Relaxed structures from a DFT study of Be on Si's site at the 90° Shockley partial in Si (Fd-3m)

They can include metastable forms and reference structures, such as a clean host or a free molecule. Learned potentials proposed many of the starting structures, and made any amorphous part.

The defect in the dipole's cell (BeSi575), relaxed in r2SCAN:
576
Lattice="18.8602 -18.9094 0.0129 21.0645 18.9094 -0.0214 0 0 15.3992" pbc="T T T"
Si 19.639 -16.151 0.02
Si 21.827 -15.351 0.019
Si 15.074 -12.994 0.016
Si 21.739 -12.993 0.013
Si 17.296 -12.201 0.017
Si 23.924 -12.165 0.01
Si 10.552 -9.861 0.017
Si 17.269 -9.835 0.011
Si 23.904 -9.824 0.006
Si 19.496 -9.051 0.008
Si 19.535 -6.69 0.005
Si 8.258 -5.883 0.011
Si 15.079 -5.895 0.002
Si 28.352 -5.935 0.018
Si 28.4 -3.586 0.029
Si 15.18 -3.529 0
Si 3.668 -2.759 0.021
Si 17.748 -0.406 0.009
Si 1.076 0.395 0.032
Si 20.264 2.748 0.003
Si 34.016 2.709 0.018
Si 7.339 2.786 0.001
Si 13.745 2.893 0.015
Si 29.333 3.439 0.048
Si 22.514 3.543 0
Si 15.954 3.605 0.006
Si 36.225 3.551 0.008
Si 29.363 5.835 0.023
Si 16.013 5.941 0.01
Si 22.618 5.903 0.003
Si 31.611 6.648 0.001
Si 18.224 6.71 0.003
Si 24.862 6.68 0.005
Si 24.89 9.047 0.004
Si 11.637 9.059 -0.012
Si 18.242 9.057 0.008
Si 13.84 9.827 0.028
Si 20.45 9.849 0.001
Si 27.126 9.83 0.015
Si 20.412 12.205 0
Si 27.1 12.206 0.003
Si 16.007 12.941 -0.005
Si 22.622 12.995 -0.003
Si 22.521 15.353 -0.006
Si 18.076 16.134 -0.012
Si 3.342 -0.4 0.082
Si 7.629 0.424 0.072
Si 13.813 12.161 0.06
Si 30.612 -2.854 0.201
Si 13.353 0.61 0.261
Si 31.14 -0.604 0.673
Si 11.138 0.613 1.253
Si 33.341 -0.601 1.673
Si 11.725 -3.424 1.804
Si 10.58 2.863 1.759
Si 16.323 -16.146 1.945
Si 18.524 -15.346 1.946
Si 18.424 -12.989 1.939
Si 25.024 -12.963 1.921
Si 13.899 -12.252 1.939
Si 20.632 -12.199 1.936
Si 13.898 -9.86 1.929
Si 20.602 -9.843 1.931
Si 27.188 -9.824 1.904
Si 16.139 -9.06 1.937
Si 29.404 -9.097 1.926
Si 9.433 -9.038 1.944
Si 22.81 -9.045 1.93
Si 29.399 -6.777 1.935
Si 16.177 -6.684 1.937
Si 22.845 -6.694 1.926
Si 9.437 -6.635 1.931
Si 18.427 -5.906 1.931
Si 25.06 -5.913 1.918
Si 11.692 -5.823 1.868
Si 25.159 -3.561 1.909
Si 18.546 -3.543 1.925
Si 33.747 -2.892 1.945
Si 20.807 -2.754 1.905
Si 14.067 -2.701 1.905
Si 21.059 -0.4 1.905
Si 27.619 -0.42 1.875
Si 23.329 0.385 1.851
Si 37.705 0.402 1.92
Si 23.626 2.737 1.911
Si 4.074 2.758 1.934
Si 16.969 2.756 1.935
Si 32.733 3.389 1.934
Si 19.196 3.546 1.931
Si 25.917 3.495 1.911
Si 6.226 3.604 1.904
Si 12.713 3.727 1.921
Si 32.723 5.804 1.922
Si 19.296 5.902 1.929
Si 25.988 5.872 1.92
Si 12.733 6.034 1.931
Si 14.947 6.739 1.936
Si 21.52 6.698 1.927
Si 8.342 6.763 1.86
Si 28.267 9.033 1.939
Si 14.947 9.067 1.948
Si 21.551 9.058 1.929
Si 17.146 9.848 1.933
Si 23.776 9.848 1.927
Si 17.106 12.191 1.934
Si 23.748 12.212 1.926
Si 19.298 12.988 1.927
Si 25.973 13.009 1.928
Si 19.188 15.338 1.917
Si 21.378 16.142 1.917
Si 21.075 18.501 1.929
Si 31.591 -6.012 2.032
Si 4.822 -3.535 1.951
Si 27.37 -2.778 1.952
Si 7.05 -2.708 1.957
Si 14.536 -0.373 2.007
Si 4.474 0.411 2.002
Si 16.754 0.401 1.958
Si 30.385 2.652 2.033
Si 28.251 6.634 1.961
Si 31.581 -3.689 2.126
Si 6.788 -0.342 2.107
Si 29.812 0.346 2.329
Si 11.237 -0.344 3.461
Si 34.25 0.339 3.688
Si 9.468 3.679 3.694
Si 26.091 -9.073 3.835
Si 12.78 -9.029 3.846
Si 26.096 -6.745 3.845
Si 12.799 -6.629 3.823
Si 21.754 -5.907 3.849
Si 21.862 -3.551 3.839
Si 24.085 -2.757 3.829
Si 10.662 -2.65 3.753
Si 24.302 -0.403 3.815
Si 36.56 -0.416 3.791
Si 1.097 0.402 3.85
Si 26.517 0.375 3.767
Si 33.985 2.706 3.833
Si 13.687 2.78 3.826
Si 22.528 3.537 3.839
Si 36.209 3.532 3.839
Si 22.629 5.903 3.845
Si 9.449 6.003 3.763
Si 24.874 6.688 3.842
Si 24.907 9.063 3.846
Si 27.143 12.255 3.848
Si 22.497 15.34 3.847
Si 18.097 16.146 3.849
Si 19.645 -16.148 3.871
Si 21.831 -15.345 3.871
Si 15.066 -13.01 3.859
Si 21.735 -12.994 3.861
Si 17.29 -12.214 3.861
Si 23.927 -12.198 3.855
Si 10.55 -9.868 3.864
Si 23.892 -9.855 3.852
Si 17.267 -9.848 3.857
Si 19.492 -9.061 3.855
Si 19.53 -6.701 3.852
Si 28.309 -6.04 3.856
Si 15.064 -5.869 3.861
Si 8.322 -5.803 3.864
Si 28.334 -3.732 3.851
Si 34.808 -3.613 3.898
Si 15.144 -3.492 3.864
Si 8.309 -3.389 3.854
Si 3.639 -2.769 3.868
Si 17.444 -2.744 3.856
Si 3.329 -0.408 3.873
Si 17.734 -0.393 3.917
Si 13.435 0.423 3.9
Si 20.005 0.393 3.865
Si 20.277 2.746 3.851
Si 26.987 2.704 3.872
Si 7.295 2.889 3.856
Si 15.903 3.554 3.857
Si 29.357 5.826 3.916
Si 15.991 5.907 3.861
Si 31.61 6.637 3.856
Si 18.206 6.689 3.854
Si 11.641 6.77 3.852
Si 18.23 9.04 3.855
Si 11.634 9.09 3.86
Si 13.852 9.814 3.885
Si 20.439 9.838 3.855
Si 27.148 9.863 3.855
Si 13.834 12.136 3.922
Si 20.402 12.195 3.854
Si 16.011 12.955 3.873
Si 22.61 12.985 3.85
Si 30.462 -2.868 4.049
Si 29.324 3.427 3.98
Si 7.702 0.598 4.123
Si 29.906 -0.614 4.534
Si 9.907 0.603 5.122
Si 27.691 -0.608 5.517
Si 10.446 2.846 5.626
Si 11.718 -3.434 5.737
Si 27.298 -2.892 5.744
Si 33.406 -0.429 5.721
Si 37.69 0.393 5.711
Si 8.356 6.743 5.712
Si 21.094 18.509 5.747
Si 16.297 -16.156 5.79
Si 18.506 -15.359 5.794
Si 18.413 -12.999 5.789
Si 25.022 -12.949 5.794
Si 13.942 -12.205 5.784
Si 20.622 -12.21 5.787
Si 20.59 -9.855 5.783
Si 13.919 -9.829 5.77
Si 27.193 -9.833 5.757
Si 22.798 -9.063 5.776
Si 29.396 -9.066 5.796
Si 9.431 -9.044 5.79
Si 16.156 -9.047 5.78
Si 16.19 -6.68 5.776
Si 22.823 -6.717 5.776
Si 29.388 -6.744 5.809
Si 9.436 -6.644 5.785
Si 18.437 -5.905 5.777
Si 25.032 -5.946 5.769
Si 11.686 -5.831 5.762
Si 4.809 -3.553 5.782
Si 25.093 -3.61 5.759
Si 18.549 -3.547 5.775
Si 20.801 -2.751 5.772
Si 33.687 -2.792 5.8
Si 7.022 -2.711 5.771
Si 14.03 -2.696 5.814
Si 21.075 -0.401 5.785
Si 4.314 0.404 5.824
Si 16.598 0.405 5.842
Si 23.313 0.402 5.768
Si 16.958 2.749 5.783
Si 4.078 2.769 5.783
Si 23.605 2.753 5.776
Si 19.193 3.537 5.774
Si 25.876 3.535 5.775
Si 32.858 3.509 5.79
Si 6.235 3.625 5.799
Si 12.659 3.58 5.753
Si 12.701 5.925 5.762
Si 19.295 5.897 5.777
Si 25.972 5.899 5.776
Si 32.785 5.883 5.776
Si 14.912 6.695 5.788
Si 21.523 6.687 5.773
Si 28.229 6.67 5.809
Si 14.929 9.036 5.808
Si 21.551 9.048 5.775
Si 28.258 9.054 5.787
Si 17.136 9.817 5.783
Si 23.777 9.835 5.774
Si 17.106 12.159 5.786
Si 23.744 12.199 5.771
Si 19.292 12.987 5.78
Si 25.966 12.993 5.772
Si 19.186 15.343 5.785
Si 21.38 16.144 5.779
Si 31.591 -6.002 5.856
Si 31.563 -3.681 5.925
Si 6.524 -0.377 5.884
Si 14.274 -0.335 5.944
Si 30.634 2.684 5.89
Si 31.224 0.375 6.18
Si 9.814 -0.376 7.308
Si 26.785 0.344 7.534
Si 10.411 -2.683 7.595
Si 24.468 -0.411 7.633
Si 34.507 0.367 7.612
Si 9.464 3.669 7.585
Si 9.441 5.99 7.638
Si 19.638 -16.151 7.719
Si 21.827 -15.351 7.719
Si 15.072 -12.995 7.715
Si 21.738 -12.994 7.712
Si 17.294 -12.202 7.716
Si 23.923 -12.166 7.71
Si 10.552 -9.86 7.717
Si 17.267 -9.837 7.711
Si 23.901 -9.825 7.704
Si 19.494 -9.052 7.709
Si 12.789 -9.05 7.697
Si 26.107 -9.042 7.682
Si 12.821 -6.664 7.674
Si 19.531 -6.692 7.709
Si 26.131 -6.702 7.693
Si 8.259 -5.883 7.71
Si 15.079 -5.895 7.703
Si 21.762 -5.902 7.704
Si 28.34 -5.923 7.732
Si 28.352 -3.574 7.711
Si 34.747 -3.633 7.722
Si 8.184 -3.511 7.697
Si 15.181 -3.529 7.702
Si 21.877 -3.544 7.703
Si 3.669 -2.759 7.723
Si 17.459 -2.756 7.702
Si 24.117 -2.756 7.694
Si 17.749 -0.406 7.711
Si 36.714 -0.411 7.67
Si 1.076 0.395 7.733
Si 19.988 0.396 7.692
Si 20.265 2.746 7.704
Si 27.027 2.702 7.659
Si 34.013 2.705 7.719
Si 7.339 2.785 7.7
Si 13.745 2.892 7.715
Si 29.334 3.442 7.745
Si 22.514 3.542 7.703
Si 36.223 3.548 7.707
Si 15.955 3.603 7.706
Si 29.363 5.837 7.72
Si 16.014 5.939 7.711
Si 22.618 5.901 7.703
Si 31.611 6.649 7.699
Si 11.643 6.737 7.682
Si 18.224 6.709 7.704
Si 24.862 6.68 7.706
Si 24.891 9.047 7.704
Si 11.634 9.058 7.693
Si 18.242 9.056 7.709
Si 13.836 9.828 7.734
Si 20.45 9.848 7.701
Si 27.127 9.83 7.715
Si 20.413 12.204 7.702
Si 27.101 12.205 7.702
Si 15.998 12.943 7.703
Si 22.622 12.994 7.699
Si 22.523 15.352 7.698
Si 18.061 16.132 7.712
Si 3.342 -0.4 7.782
Si 7.629 0.423 7.771
Si 13.802 12.162 7.778
Si 30.571 -2.855 7.883
Si 13.353 0.609 7.96
Si 31.127 -0.605 8.365
Si 11.138 0.613 8.952
Si 33.321 -0.604 9.373
Si 11.725 -3.424 9.504
Si 10.579 2.863 9.458
Si 16.322 -16.145 9.644
Si 18.524 -15.346 9.645
Si 18.424 -12.989 9.638
Si 25.022 -12.968 9.62
Si 13.9 -12.251 9.638
Si 20.633 -12.199 9.635
Si 13.898 -9.858 9.629
Si 20.604 -9.842 9.63
Si 27.183 -9.835 9.601
Si 16.14 -9.06 9.638
Si 29.394 -9.094 9.625
Si 9.432 -9.038 9.643
Si 22.814 -9.043 9.631
Si 16.178 -6.684 9.639
Si 22.856 -6.692 9.627
Si 9.437 -6.635 9.63
Si 18.428 -5.905 9.635
Si 25.076 -5.903 9.627
Si 11.691 -5.823 9.568
Si 25.208 -3.553 9.609
Si 18.542 -3.542 9.638
Si 20.8 -2.754 9.628
Si 14.065 -2.702 9.605
Si 21.062 -0.401 9.609
Si 27.621 -0.437 9.563
Si 23.334 0.386 9.559
Si 37.701 0.402 9.62
Si 23.628 2.737 9.615
Si 4.073 2.756 9.634
Si 16.97 2.755 9.636
Si 32.733 3.394 9.632
Si 19.196 3.545 9.631
Si 25.92 3.492 9.611
Si 6.225 3.601 9.603
Si 12.712 3.728 9.62
Si 32.723 5.808 9.621
Si 19.297 5.901 9.629
Si 25.99 5.869 9.62
Si 12.732 6.035 9.63
Si 14.946 6.739 9.636
Si 21.521 6.697 9.627
Si 8.34 6.756 9.557
Si 28.267 9.032 9.638
Si 21.552 9.057 9.629
Si 17.144 9.848 9.633
Si 23.777 9.846 9.627
Si 17.103 12.192 9.636
Si 23.75 12.211 9.626
Si 19.296 12.987 9.628
Si 25.975 13.008 9.628
Si 19.187 15.338 9.624
Si 21.378 16.142 9.621
Si 21.073 18.501 9.629
Si 29.354 -6.779 9.662
Si 31.549 -6.008 9.74
Si 4.827 -3.536 9.65
Si 33.651 -2.902 9.67
Si 27.454 -2.791 9.697
Si 7.053 -2.708 9.656
Si 14.535 -0.373 9.708
Si 4.475 0.41 9.701
Si 16.754 0.4 9.658
Si 30.387 2.657 9.728
Si 28.252 6.633 9.66
Si 14.945 9.067 9.651
Si 6.789 -0.342 9.807
Si 31.428 -3.688 9.874
Si 29.803 0.357 10.018
Si 11.236 -0.344 11.161
Si 34.241 0.342 11.384
Si 9.468 3.678 11.393
Si 26.089 -9.085 11.532
Si 12.78 -9.029 11.546
Si 26.127 -6.767 11.535
Si 12.798 -6.629 11.524
Si 21.768 -5.904 11.549
Be 28.204 -3.794 11.457
Si 21.896 -3.551 11.546
Si 24.139 -2.768 11.533
Si 10.661 -2.65 11.452
Si 24.317 -0.411 11.517
Si 36.552 -0.414 11.49
Si 1.097 0.402 11.548
Si 26.531 0.365 11.46
Si 33.983 2.71 11.531
Si 13.686 2.781 11.526
Si 22.529 3.539 11.54
Si 36.209 3.534 11.538
Si 22.63 5.904 11.546
Si 9.449 6.002 11.461
Si 24.876 6.685 11.542
Si 24.909 9.061 11.546
Si 27.144 12.254 11.548
Si 22.612 12.985 11.549
Si 22.505 15.341 11.544
Si 18.073 16.146 11.541
Si 19.644 -16.149 11.57
Si 21.83 -15.348 11.57
Si 15.066 -13.008 11.559
Si 21.733 -12.998 11.561
Si 17.291 -12.213 11.561
Si 23.925 -12.204 11.555
Si 10.55 -9.867 11.563
Si 23.891 -9.863 11.55
Si 17.269 -9.847 11.557
Si 19.497 -9.059 11.555
Si 19.538 -6.699 11.552
Si 15.063 -5.869 11.561
Si 28.3 -5.924 11.564
Si 8.322 -5.803 11.564
Si 34.771 -3.615 11.59
Si 15.14 -3.492 11.567
Si 8.309 -3.389 11.554
Si 3.645 -2.768 11.566
Si 17.437 -2.743 11.562
Si 3.33 -0.408 11.572
Si 17.734 -0.393 11.618
Si 13.434 0.424 11.599
Si 20.006 0.395 11.567
Si 20.277 2.747 11.552
Si 26.99 2.696 11.572
Si 7.294 2.888 11.555
Si 15.903 3.553 11.556
Si 29.358 5.825 11.616
Si 15.99 5.906 11.56
Si 31.61 6.638 11.555
Si 18.206 6.688 11.553
Si 11.639 6.772 11.551
Si 18.231 9.039 11.553
Si 11.627 9.091 11.558
Si 13.844 9.819 11.581
Si 20.44 9.838 11.553
Si 27.149 9.862 11.555
Si 13.817 12.143 11.619
Si 20.404 12.194 11.552
Si 15.999 12.952 11.571
Si 29.326 3.426 11.678
Si 30.242 -2.865 11.825
Si 7.702 0.598 11.823
Si 29.9 -0.57 12.236
Si 9.907 0.603 12.823
Si 27.714 -0.595 13.219
Si 10.445 2.847 13.326
Si 25.233 -3.625 13.418
Si 11.714 -3.434 13.438
Si 27.502 -2.914 13.392
Si 33.405 -0.424 13.421
Si 37.69 0.396 13.407
Si 8.356 6.741 13.413
Si 21.094 18.509 13.445
Si 16.297 -16.154 13.489
Si 18.507 -15.357 13.493
Si 18.415 -12.997 13.489
Si 25.023 -12.951 13.494
Si 13.943 -12.203 13.484
Si 20.625 -12.209 13.487
Si 20.596 -9.852 13.483
Si 13.92 -9.827 13.47
Si 27.194 -9.838 13.455
Si 22.806 -9.062 13.474
Si 29.394 -9.061 13.494
Si 9.431 -9.045 13.49
Si 16.157 -9.046 13.48
Si 16.192 -6.679 13.475
Si 22.841 -6.714 13.473
Si 29.368 -6.743 13.474
Si 9.435 -6.644 13.486
Si 25.063 -5.952 13.455
Si 18.44 -5.904 13.475
Si 11.685 -5.831 13.462
Si 4.811 -3.553 13.482
Si 18.555 -3.546 13.472
Si 20.812 -2.753 13.466
Si 33.654 -2.788 13.484
Si 7.023 -2.711 13.471
Si 14.025 -2.696 13.515
Si 21.079 -0.402 13.484
Si 4.315 0.404 13.523
Si 16.596 0.407 13.541
Si 23.318 0.4 13.461
Si 16.957 2.75 13.482
Si 4.077 2.768 13.483
Si 23.606 2.752 13.475
Si 19.192 3.539 13.473
Si 25.879 3.529 13.474
Si 32.86 3.514 13.49
Si 6.235 3.624 13.499
Si 12.658 3.582 13.453
Si 12.7 5.927 13.461
Si 19.295 5.899 13.476
Si 25.974 5.896 13.477
Si 32.786 5.887 13.476
Si 14.911 6.696 13.485
Si 21.523 6.688 13.472
Si 28.23 6.668 13.509
Si 14.928 9.037 13.501
Si 21.552 9.049 13.475
Si 28.258 9.053 13.488
Si 17.136 9.816 13.479
Si 23.777 9.835 13.473
Si 17.108 12.158 13.478
Si 23.745 12.2 13.47
Si 19.293 12.986 13.475
Si 25.967 12.993 13.471
Si 19.189 15.344 13.467
Si 21.383 16.145 13.467
Si 31.575 -6 13.552
Si 31.505 -3.674 13.6
Si 6.524 -0.377 13.583
Si 14.272 -0.335 13.644
Si 30.637 2.688 13.592
Si 31.231 0.384 13.89
Si 9.814 -0.376 15.009
Si 26.781 0.338 15.23
Si 24.17 -2.765 15.348
Si 10.409 -2.683 15.296
Si 24.471 -0.414 15.327
Si 34.514 0.373 15.308
Si 9.464 3.671 15.287
Si 9.441 5.992 15.34
Si 12.789 -9.05 15.397
Si 26.111 -9.043 15.38
Si 12.82 -6.665 15.373
Si 26.14 -6.703 15.394
Si 21.768 -5.903 15.397
Si 34.771 -3.634 15.384
Si 8.183 -3.511 15.399
Si 21.91 -3.547 15.377
Si 17.458 -2.756 15.396
Si 36.72 -0.409 15.367
Si 19.988 0.397 15.387
Si 27.026 2.699 15.363
Si 11.644 6.738 15.383
